DFT results

Calculations on hexagonal Zr5Sn3N (P6_3/mcm) with PBEsol+SOC yield a plasma energy of 2.5 eV, a root mean square Fermi speed of 0.29 ×10⁶ m/s, a states of both spins at Fermi level of 0.52 per eV per atom, an electron phonon coupling lambda of 0.36, a transport electron phonon coupling of 0.38 and a phonon energy below which half of the transport coupling lies of 15 meV. With r2SCAN, we obtain for YSn2 (Cmcm) a plasma energy of 5.0 eV, a root mean square Fermi speed of 0.81 ×10⁶ m/s, a states of both spins at Fermi level of 0.39 per eV per atom, an electron phonon coupling lambda of 0.43, a transport electron phonon coupling of 0.45 and a phonon energy below which half of the transport coupling lies of 12 meV. Calculations on tetragonal CaNi2Ge2 (I4/mmm) with r2SCAN yield a plasma energy (a) of 5.4 eV and a plasma energy (c) of 5.3 eV. With r2SCAN, we obtain for TiAl2 (I41/amd) a plasma energy (a) of 3.7 eV and a plasma energy (c) of 2.7 eV. Calculations on tetragonal NiCuZn2 (P4/mmm) with r2SCAN yield a plasma energy (a) of 6.6 eV and a plasma energy (c) of 8.7 eV. With r2SCAN, we obtain for hexagonal Hf2Se (P6_3/mmc) a plasma energy of 2.2 eV, a root mean square Fermi speed of 0.33 ×10⁶ m/s, a coupling weighted logarithmic mean phonon energy of 12 meV, a coupling weighted root mean square phonon energy of 14 meV, a lambda times mean square phonon energy of 51 meV² and a phonon energy below which half of lambda lies of 12 meV. Calculations on PdAuBi2 (P-3m1) with r2SCAN yield a plasma energy of 6.3 eV, a root mean square Fermi speed of 0.97 ×10⁶ m/s, a states of both spins at Fermi level of 0.39 per eV per atom, an electron phonon coupling lambda of 0.55, a transport electron phonon coupling of 0.55 and a phonon energy below which half of the transport coupling lies of 7.3 meV. Calculations on tetragonal HoCuSb2 (P4/nmm) with r2SCAN yield a plasma energy (a) of 6.1 eV and a plasma energy (c) of 2.4 eV. With r2SCAN, we obtain for hexagonal LaNiCu4 (P-6m2) a plasma energy of 4.0 eV, a root mean square Fermi speed of 0.46 ×10⁶ m/s, a coupling weighted logarithmic mean phonon energy of 13 meV, a coupling weighted root mean square phonon energy of 15 meV, a lambda times mean square phonon energy of 67 meV² and a phonon energy below which half of lambda lies of 14 meV. Calculations on Zr3Cu2Zn (Fd-3m) with r2SCAN yield a plasma energy of 2.4 eV, a root mean square Fermi speed of 0.21 ×10⁶ m/s, a states of both spins at Fermi level of 0.87 per eV per atom, an electron phonon coupling lambda of 1.03, a transport electron phonon coupling of 1.00 and a phonon energy below which half of the transport coupling lies of 11 meV. Calculations on hexagonal ScPtIn (P-62m) with r2SCAN yield a plasma energy (a) of 3.1 eV and a plasma energy (c) of 4.8 eV. Calculations on tetragonal ErNi4As2 (P4_2/mnm) with r2SCAN yield a plasma energy of 2.9 eV, a root mean square Fermi speed of 0.27 ×10⁶ m/s, a states of both spins at Fermi level of 0.59 per eV per atom, an electron phonon coupling lambda of 0.25, a transport electron phonon coupling of 0.27 and a phonon energy below which half of the transport coupling lies of 18 meV.